Within ωB97X-D3(BJ), the transition state of the gas-phase oxidative addition Ir(C2H4)Cp + CH3CH2I → Ir(C2H4)(C2H5)CpI (on the singlet surface) is found to have a breaking carbon–iodine bond distance of 2.41 Å, a Mayer bond order (MBO) of the C–I bond being broken of 0.70, a bond-forming Ir···C distance of 2.73 Å, a Mayer bond order of the incipient Ir···C bond of 0.23, a bond-forming Ir···I distance of 2.67 Å and a Mayer bond order of the incipient Ir···I bond of 0.51.

Within ωB97X-D3(BJ), the oxidative insertion of Ru(dmbd)(CO)2 into CH3CH2I affording Ru(C2H5)(dmbd)I(CO)2 in the gas phase (dmbd: 2,3-dimethylbutadiene) is found to have a r_C–I (broken bond, product geometry) of 3.28 Å, a MBO of the broken C–I bond in the product of 0.00, a Ru–C internuclear separation for the product's new bond of 2.16 Å, a Ru–C Mayer bond order in the product (new bond) of 0.90, a Ru–I internuclear separation for the product's new bond of 2.74 Å and a Ru–I Mayer bond order in the product (new bond) of 0.78.

Within ωB97X-D3(BJ), the gas-phase adduct of Mo(CO)5 with CH3CH2I preceding oxidative addition to form Mo(C2H5)I(CO)5 (multiplicity: singlet) is found to have a distance between the C and I atoms whose bond is broken in the reaction of 2.13 Å, a bond order (Mayer) of the C–I bond broken on going from reactants to products of 1.00, a Mo-C internuclear distance for the bond formed in going from reactants to products of 3.91 Å, a Mo-C Mayer bond order (bond formed by the reaction) of 0.00, a Mo-I internuclear distance for the bond formed in going from reactants to products of 2.79 Å and a Mo-I Mayer bond order (bond formed by the reaction) of 0.55.

the reactant complex of the gas-phase oxidative addition Rh(acac)(CO) + CH3CH2I → Rh(C2H5)(acac)I(CO) (singlet; acac: acetylacetonate) was studied in ωB97X-D3(BJ), where its distance between the C and I atoms whose bond is broken in the reaction equals 2.13 Å, its bond order (Mayer) of the C–I bond broken on going from reactants to products equals 1.01, its Rh-C internuclear distance for the bond formed in going from reactants to products equals 3.60 Å, its Rh-C Mayer bond order (bond formed by the reaction) equals 0.00, its Rh-I internuclear distance for the bond formed in going from reactants to products equals 2.58 Å and its Rh-I Mayer bond order (bond formed by the reaction) equals 0.65.

the transition state for gas-phase oxidative addition of CH3CH2I to PtCl2(CO) to give Pt(C2H5)Cl2I(CO) (on the singlet surface) was studied in ωB97X-D3(BJ), where its breaking carbon–iodine bond distance equals 2.70 Å, its Mayer bond order (MBO) of the C–I bond being broken equals 0.49, its bond-forming Pt···C distance equals 2.45 Å, its Mayer bond order of the incipient Pt···C bond equals 0.42, its bond-forming Pt···I distance equals 2.54 Å and its Mayer bond order of the incipient Pt···I bond equals 0.70.